DFT results

| compound | symmetry | system | method | remark | result |
|---|---|---|---|---|---|
| 4H-SiC | - | K interstitial defect (Kᵢ), in the lowest form on its migration path | HSE06 | depends on the cell's size; not checked against measurements | lowest diagonal component of the elastic dipole tensor in its principal axes, for charge state +1 and a Fermi level at the valence band edge (positive if it swells the crystal) 17.5 eV; elastic dipole tensor, middle principal component, q = +1, E_F at VBM, positive if the defect expands the lattice 17.5 eV; largest principal value of the elastic dipole tensor in charge state +1 with the Fermi level at the VBM (positive for lattice expansion) 49.9 eV |
| bixbyite In₂O₃ | Ia-3 | Cl interstitial defect (Clᵢ), in the lowest form on its migration path | HSE06 | a rival form or path lies close; not checked against measurements | lowest diagonal component of the elastic dipole tensor in its principal axes, for charge state +1 and a Fermi level at the valence band edge (positive if it swells the crystal) 15.4 eV; elastic dipole tensor, middle principal component, q = +1, E_F at VBM, positive if the defect expands the lattice 21.3 eV; largest principal value of the elastic dipole tensor in charge state +1 with the Fermi level at the VBM (positive for lattice expansion) 29.4 eV |
| C | Fd-3m | Hf interstitial defect (Hfᵢ), in the lowest form on its migration path | GGA-PBEsol | a rival form or path lies close; the same calculation in r2SCAN missed its lab check | lowest eigenvalue of the elastic dipole tensor in charge state 0 (positive for lattice expansion) 30.6 eV; intermediate principal elastic dipole component, charge 0 (sign convention: positive = expansive) 84.4 eV; largest eigenvalue of the defect force-dipole tensor at charge 0 (positive when the defect expands the lattice) 104.0 eV |
| HfZrO4 | Pc | interstitial Ga, an ordered alloy, in the lowest form on its migration path | GGA-PBEsol | a rival form or path lies close; not checked against measurements | lowest diagonal component of the elastic dipole tensor in its principal axes, for charge state +1 and a Fermi level at the valence band edge (positive if it swells the crystal) 14.4 eV; elastic dipole tensor, middle principal component, q = +1, E_F at VBM, positive if the defect expands the lattice 16.5 eV; largest principal value of the elastic dipole tensor in charge state +1 with the Fermi level at the VBM (positive for lattice expansion) 19.5 eV |
| monoclinic HfO₂ | - | O vacancy paired with Al replacing Hf (VO–AlHf), in its lowest form at each charge | DD-r²SCAN | the supercell may bias an open shell's anisotropy; not checked against measurements | lowest eigenvalue of the elastic dipole tensor in charge state 0 (positive for lattice expansion) -11.6 eV; intermediate principal elastic dipole component, charge 0 (sign convention: positive = expansive) -5.7 eV; largest eigenvalue of the defect force-dipole tensor at charge 0 (positive when the defect expands the lattice) 0.3 eV |
| beta-Ga₂O₃ | - | Sb replacing Ga (SbGa), in its lowest form at each charge | HSE06 | not checked against measurements | lowest diagonal component of the elastic dipole tensor in its principal axes, for charge state +2 and a Fermi level at the valence band edge (positive if it swells the crystal) 4.2 eV; elastic dipole tensor, middle principal component, q = +2, E_F at VBM, positive if the defect expands the lattice 7.5 eV; largest principal value of the elastic dipole tensor in charge state +2 with the Fermi level at the VBM (positive for lattice expansion) 7.9 eV |
| AlN | - | Co interstitial defect (Coᵢ), in the lowest form on its migration path | GGA-PBEsol | the supercell may bias an open shell's anisotropy; not checked against measurements | lowest diagonal component of the elastic dipole tensor in its principal axes, for charge state +1 and a Fermi level at the valence band edge (positive if it swells the crystal) 8.8 eV; elastic dipole tensor, middle principal component, q = +1, E_F at VBM, positive if the defect expands the lattice 8.8 eV; largest principal value of the elastic dipole tensor in charge state +1 with the Fermi level at the VBM (positive for lattice expansion) 12.1 eV |
| wurtzite ZnO | P63mc | interstitial H, in its lowest form at each charge | r²SCAN | not checked against measurements | lowest diagonal component of the elastic dipole tensor in its principal axes, for charge state +1 and a Fermi level at the valence band edge (positive if it swells the crystal) 8.6 eV; elastic dipole tensor, middle principal component, q = +1, E_F at VBM, positive if the defect expands the lattice 9.0 eV; largest principal value of the elastic dipole tensor in charge state +1 with the Fermi level at the VBM (positive for lattice expansion) 9.0 eV |
| α-quartz SiO₂ | P3₂21 | Sn replacing Si (SnSi), in its lowest form at each charge | DD-r²SCAN | not checked against measurements | lowest eigenvalue of the elastic dipole tensor in charge state 0 (positive for lattice expansion) -0.5 eV; intermediate principal elastic dipole component, charge 0 (sign convention: positive = expansive) 3.1 eV; largest eigenvalue of the defect force-dipole tensor at charge 0 (positive when the defect expands the lattice) 6.5 eV |
| MgO | Fm-3m | Li on Mg's site next to a vacancy of Mg, in its lowest form at each charge | DD-r²SCAN | the supercell may bias an open shell's anisotropy; not checked against measurements | lowest diagonal component of the elastic dipole tensor in its principal axes, for charge state -1 and a Fermi level at the valence band edge (positive if it swells the crystal) 1.8 eV; elastic dipole tensor, middle principal component, q = -1, E_F at VBM, positive if the defect expands the lattice 3.2 eV; largest principal value of the elastic dipole tensor in charge state -1 with the Fermi level at the VBM (positive for lattice expansion) 3.8 eV |
| sapphire (Al₂O₃) | - | Hf replacing Al (HfAl), in its lowest form at each charge | HSE06 | the supercell may bias an open shell's anisotropy; not checked against measurements | lowest eigenvalue of the elastic dipole tensor in charge state 0 (positive for lattice expansion) 11.7 eV; intermediate principal elastic dipole component, charge 0 (sign convention: positive = expansive) 21.6 eV; largest eigenvalue of the defect force-dipole tensor at charge 0 (positive when the defect expands the lattice) 21.6 eV |
| InGaZnO4 | P2/m | Li on Zn's site next to Zn on Ga's site, with its cations ordered, in its lowest form at each charge | r²SCAN | the supercell may bias an open shell's anisotropy; not checked against measurements | lowest diagonal component of the elastic dipole tensor in its principal axes, for charge state -1 and a Fermi level at the valence band edge (positive if it swells the crystal) -1.8 eV; elastic dipole tensor, middle principal component, q = -1, E_F at VBM, positive if the defect expands the lattice 1.4 eV; largest principal value of the elastic dipole tensor in charge state -1 with the Fermi level at the VBM (positive for lattice expansion) 1.7 eV |
| beta-Si₃N₄ | - | O interstitial defect (Oᵢ), in its lowest form at each charge | DD-r²SCAN | the supercell may bias an open shell's anisotropy; not checked against measurements | lowest diagonal component of the elastic dipole tensor in its principal axes, for charge state +1 and a Fermi level at the valence band edge (positive if it swells the crystal) 7.3 eV; elastic dipole tensor, middle principal component, q = +1, E_F at VBM, positive if the defect expands the lattice 16.4 eV; largest principal value of the elastic dipole tensor in charge state +1 with the Fermi level at the VBM (positive for lattice expansion) 27.2 eV |
| anatase TiO₂ | I4₁/amd | Ge replacing Ti (GeTi), in its lowest form at each charge | r²SCAN | not checked against measurements | lowest eigenvalue of the elastic dipole tensor in charge state 0 (positive for lattice expansion) -3.8 eV; intermediate principal elastic dipole component, charge 0 (sign convention: positive = expansive) -3.8 eV; largest eigenvalue of the defect force-dipole tensor at charge 0 (positive when the defect expands the lattice) -2.5 eV |
| Si | - | In–vacancy pair (VSi–InSi), in the lowest form on its migration path | HSE06 | the same calculation in r2SCAN missed its lab check | lowest eigenvalue of the elastic dipole tensor in charge state 0 (positive for lattice expansion) -17.1 eV; intermediate principal elastic dipole component, charge 0 (sign convention: positive = expansive) -5.3 eV; largest eigenvalue of the defect force-dipole tensor at charge 0 (positive when the defect expands the lattice) 0.4 eV |
| Ge | - | Se–vacancy pair (VGe–SeGe), in the lowest form on its migration path | r²SCAN | this method missed its lab check | lowest diagonal component of the elastic dipole tensor in its principal axes, for charge state -2 and a Fermi level at the valence band edge (positive if it swells the crystal) -5.7 eV; elastic dipole tensor, middle principal component, q = -2, E_F at VBM, positive if the defect expands the lattice -5.7 eV; largest principal value of the elastic dipole tensor in charge state -2 with the Fermi level at the VBM (positive for lattice expansion) -3.3 eV |